Simulation summary

1. SnMo2ReS8 [P-6m2]: revPBE density of states N(E) averaged over approximately E_F ± 0.4 eV 0.258 states/eV per atom, spin polarization around the Fermi energy 11.81 %, largest single-site spin moment (m_max) 0.345 μ_B